{"compound": "Ag2Sn", "space_group": "I4/mmm", "system": "(100) surface, 3.6 Å film", "method": "PBEsol+D3", "remark": "doubtful", "D(E) averaged from about 0.2 eV below to about 0.2 eV above E_F [states/eV per atom]": 0.627}
{"compound": "BaScAs", "space_group": "P4/nmm", "method": "optB88-vdW", "D(E) averaged from about 0.2 eV below to about 0.2 eV above E_F [states/eV per atom]": 1.046}
{"compound": "Ir₈W", "space_group": "I4/mmm", "method": "r2SCAN+SOC", "D(E) averaged from about 0.2 eV below to about 0.2 eV above E_F [states/eV per atom]": 0.708}
{"compound": "C40 TiSi2", "space_group": "P6222", "system": "(0001) surface, 4.4 Å film", "method": "HSE06", "D(E) averaged from about 0.2 eV below to about 0.2 eV above E_F [states/eV per atom]": 0.475}
{"compound": "Co₄Cr", "space_group": "I4/m", "system": "(001)-oriented surface, film thickness 3.4 Å", "method": "r2SCAN", "remark": "doubtful: the cells may be in different spin or electronic states, so their differences needn't come from the stated change", "D(E) averaged from about 0.2 eV below to about 0.2 eV above E_F [states/eV per atom]": 0.769, "spin polarization P close to the Fermi level [%]": -35.54, "largest local spin magnetic moment μ_spin [μ_B]": 3.744}
{"compound": "Pd₃S₂", "space_group": "R32", "system": "(101̄1)-oriented surface, film thickness 13.1 Å", "method": "optB88-vdW", "D(E) averaged from about 0.2 eV below to about 0.2 eV above E_F [states/eV per atom]": 0.430}
{"compound": "Fe₃N₂", "space_group": "Pnma", "system": "(001)-oriented surface, film thickness 11.0 Å", "method": "HSE06", "D(E) averaged from about 0.2 eV below to about 0.2 eV above E_F [states/eV per atom]": 0.082, "spin polarization P close to the Fermi level [%]": -60.42, "largest local spin magnetic moment μ_spin [μ_B]": 3.601}
{"compound": "AlZn₂Pd₅", "space_group": "I4/mmm", "system": "(100)-oriented surface, film thickness 10.0 Å", "method": "r2SCAN", "D(E) averaged from about 0.2 eV below to about 0.2 eV above E_F [states/eV per atom]": 0.335}
{"compound": "IrGe", "space_group": "Pnma", "system": "(110)-oriented surface, film thickness 4.5 Å", "method": "HSE03", "D(E) averaged from about 0.2 eV below to about 0.2 eV above E_F [states/eV per atom]": 0.629}
{"compound": "GaY₃Se₂", "space_group": "Immm", "method": "HSEsol", "D(E) averaged from about 0.2 eV below to about 0.2 eV above E_F [states/eV per atom]": 0.173}
{"compound": "CoCu4Al5", "space_group": "C2/m", "system": "(100) surface, 15.0 Å film", "method": "HISS", "D(E) averaged from about 0.2 eV below to about 0.2 eV above E_F [states/eV per atom]": 0.282}
{"compound": "WV₂HfN₂", "space_group": "P4mm", "system": "(110)-oriented surface, film thickness 8.7 Å", "method": "r2SCAN", "D(E) averaged from about 0.2 eV below to about 0.2 eV above E_F [states/eV per atom]": 0.634}
{"compound": "CuAuBa₂", "space_group": "Amm2", "system": "(010)-oriented surface, film thickness 6.8 Å", "method": "PBEsol", "remark": "doubtful", "D(E) averaged from about 0.2 eV below to about 0.2 eV above E_F [states/eV per atom]": 0.865}
{"compound": "RhNb₂", "space_group": "I4/mcm", "system": "(101)-oriented surface, film thickness 4.0 Å", "method": "r2SCAN+SOC", "D(E) averaged from about 0.2 eV below to about 0.2 eV above E_F [states/eV per atom]": 1.103}
{"compound": "Ga₂ZnCuLa", "space_group": "I4̄m2", "method": "PBEsol", "D(E) averaged from about 0.2 eV below to about 0.2 eV above E_F [states/eV per atom]": 0.400, "Hill shear modulus [GPa]": 46.46, "Hill Young's modulus E_H [GPa]": 118.9, "elastic modulus C11 [GPa]": 164.6, "elastic modulus C12 [GPa]": 40.25, "elastic modulus C13 [GPa]": 67.18}
{"compound": "NiPS", "space_group": "P21/c", "system": "(100) surface, 11.0 Å film", "method": "PBEsol", "D(E) averaged from about 0.2 eV below to about 0.2 eV above E_F [states/eV per atom]": 0.618}